Calculated properties

formula  space group  case  functional  remark  result
monoclinic HfO2  -  complex formed by a Ti-for-Hf substitution and the H interstitial, charge 0, spin 1/2, about C1 symmetry, nucleus: Hf with 7 O at 2.05 to 2.25 Å, 3.4 Å from the atom with the most spin  HSE06  -  N↑ − N↓ in the atom's Voronoi cell 0.001 electrons; d-projected spin magnetization within the atom's PAW sphere 0.001 electrons
antipolar Pbca phase of HfO2 with Mg substituted on 3.12% of the cation sites and 1.56% of the O sites vacant for charge compensation  -  coherent with the (111) plane of the polar phase at 0% biaxial strain, in its own most stable orientation, one SQS supercell (Hf31MgO63)  r2SCAN  not checked against measurements  energy above the polar Pca2_1 film -11.4 meV per formula unit
gas-phase ion-pair formation e⁻ + Hf(OMe)4(AsH3) → Hf(OMe)3(AsH3)⁺ + OCH3⁻ + e⁻  -  -  r2SCAN-D4//ωB97X-D3(BJ)  not checked against measurements  thermochemical threshold at 0 K 8.02 eV
Gd-doped tetragonal (P42/nmc) ZrO2 with Gd on 6.25% of cation sites and compensating vacancies on 1.56% of O sites  -  coherent with the (001) plane of the polar phase at -2% biaxial strain, in its own most stable orientation, one SQS supercell (Zr30Gd2O63)  LDA  the same calculation in r2SCAN+rVV10 missed its lab check  εr^S (static, mean) 32.5; static relative permittivity perpendicular to the film plane, strain held fixed, 4-fold axis lying in the plane 36.4; lowest eigenvalue of the clamped static dielectric tensor 23.9; intermediate principal static dielectric constant at constant strain 35.1; maximum principal value of the clamped static dielectric tensor (constant strain) 38.5
rutile TiO2 with 2 Al for Ti and 1 O vacancy in 8 formula units  -  lowest arrangement found, (110) film at +1% biaxial strain, space group Cm, the ideal rutile cell's axes a ≤ b  PBEsol  the same calculation in r2SCAN+rVV10 missed its lab check; r2SCAN+rVV10 missed a lab check of how strain shifts anatase's soft mode; undoped rutile TiO2 comes out much too soft  wavenumber of the soft transverse optical phonon polarised along a 234 cm⁻¹; soft phonon frequency for polarization along b 234 cm⁻¹; soft phonon frequency for polarization along c 109 cm⁻¹; proportion of the ionic dielectric response along a arising from the soft phonon 0.11; soft-mode dielectric strength normalised to the sum over all polar phonons (E ∥ b) 0.11; proportion of the ionic dielectric response along c arising from the soft phonon 0.81
zinc-blende GaAs  F-43m  O on As's site next to a vacancy of Ga, charge 0, spin 1, about Cs symmetry, nucleus: As with 4 Ga at 2.45 to 2.48 Å, 4.13 Å from the atom with the most spin, mean of 2 alike  PBEsol on HSE06 geometries  -  arsenic-75 quadrupolar coupling constant CQ 10.9 MHz; N↑ − N↓ in the atom's Voronoi cell 0.036 electrons
AlCl3 adsorbed on fluorinated wurtzite ZnO(0001), with 5.6 bridging F per nm²  -  molecular adsorption, coverage 0.92 nm⁻²  ωB97M-V//r2SCAN+rVV10  not checked against measurements; partly dissociated, with a bond stretched by over 18%; the slab has an unscreened polarization field; at best metastable, as a reacted form is lower in r2SCAN+rVV10; a bond of the surface opens  adsorption energy with respect to 1/2 Al2Cl6(g) -2.93 eV
a-InGaZnO4 obtained at a quenching rate of 3 K ps⁻¹  -  Ga atom (bonded to 4 O; 3.05 Å from the defect) at an O vacancy holding two H (charge 0; as two H on metals; the missing O was bonded to 1 In, 1 Ga and 1 Zn; nearest metals Zn at 2.1 Å, In at 2.1 Å, Zn at 2.7 Å, Ga at 3.0 Å and Ga at 3.1 Å)  HSE06 on r2SCAN geometries  such values missed their lab check; a learned potential made the glass  C_Q (e²qQ/h) of ⁷¹Ga 12.9 MHz
clean Mo(110) vs. amorphous SiO2 with 4.1 OH/nm²  -  initial uptake of bis(tert-butylimido)bis(dimethylamido)molybdenum after the inhibitor 3-hexyne (100 Pa; a layer with a one-molecule gap in each cell wherever it stays), precursor gas at 10 Pa  transition-state theory on r2SCAN+rVV10 (no better than guessing on published processes)  this method missed its lab check on sticking probabilities; first steps on ideal surfaces, not a film's selectivity; one patch of a glass that a learned potential made; the slab has a lower form; this approach missed its lab check on selectivity; uptake on Mo(110) is rough; uptake on SiO2 may be too high  log10 of the uptake rate ratio of Mo(110) to SiO2 at 150 °C -31.5; log10 of the uptake rate ratio of Mo(110) to SiO2 at 250 °C -27.7; log10 of the uptake rate ratio of Mo(110) to SiO2 at 350 °C -25.0
cyclo[CH(SiCl)CHCHCHCH]* on Ni-terminated δ-Ni2Si(100) (b < a < c setting)  -  -  rev-vdW-DF2  this method missed its lab check; some starts fell apart, so it may be short-lived  ΔEf [HCl(g)/SiH4(g)/CH4(g)/H2(g) reference] 2.55 eV
pristine W(110)  -  reaction Hf(NEtMe)4 → C12H31HfN4* + H* (by C-H scission; Hf(NEtMe)4 = tetrakis(ethylmethylamido)hafnium) at a full inhibitor layer of 3-hexyne (bound by hexyne → C6H9* + ½ H2; 3.4 per nm²), 1.48 nm² of surface per supercell  optB88-vdW//r2SCAN+rVV10  not checked against measurements  energy of the transition state with respect to the separated reactants 1.17 eV; transition-state energy relative to the adsorbed state 2.23 eV; transition-state energy difference between the inhibited and uninhibited surfaces (inhibited − uninhibited, each at its best site) 3.89 eV; energy of the adsorbed products relative to the separated reactants 0.39 eV
the reaction Al(CH3CH(CH2)CH3)3* + TiI4* → Al(CH3CH(CH2)CH3)3I* + TiI3* on Al-terminated γ-TiAl(110)  -  -  rev-vdW-DF2  this method puts whole depositions too far uphill; an adsorbed state has a lower form, perhaps behind a barrier  reaction energy at infinite separation of the adsorbed species -1.48 eV
cleavage of hydrogen from surface-bound SiH2I, with SiHI and H both staying adsorbed, on NbSi2(10-12) terminated by silicon  -  -  harmonic transition-state theory on rev-vdW-DF2  this method missed its lab check on barriers; further bonds break past the saddle  log10 of the backward rate constant in site⁻¹ s⁻¹ at 300 °C and unit coverages 9.7
corundum (Al2O3)  -  Y-for-Al substitution, spin magnetic moments of 1 and 0 μB in charge states +1 and 0, respectively  r2SCAN  one charge would lose its carrier to a band; depends on the cell's size; from an extrapolated curve; such barriers missed their lab check, and real ones can be far lower  ΔEb for hole capture, q = 0 (classical, from potential energy curves along the configuration coordinate) 0.16 eV; hole capture barrier from Marcus theory (initial charge state 0) 0.16 eV
wurtzite GaN  P63mc  Sc on Ga's site next to a vacancy of N, net spin 0 μB at charge +1 and 1 μB at charge 0  HSE06  such values missed their lab check  luminescence band width at 0 K for capture of a hole by the defect with charge 0 0.39 eV
β-Si3N4(0001) with 6.0 NH2 and 6.0 NH per nm²  -  reaction N-H* + SiMe3(NEt2) → N-SiMe3* + HNEt2 (first ligand exchange), 1.50 nm² cell  HSE06-D3(BJ)//r2SCAN+rVV10  r2SCAN+rVV10 missed its lab check on barriers; a higher saddle may lie on the way; includes a rearrangement after desorption  effective energy barrier including the desorption step (largest climb from any state to any later state) 1.80 eV